First-principles data

[PBEsol] RbNaO (No. 166) (remark: doubtful: it relaxed to a cell whose proportions differ from the given one's by over 8%): bulk modulus = 7 GPa
[PBEsol] Rb4HICl2 (No. 65): bulk modulus = 13 GPa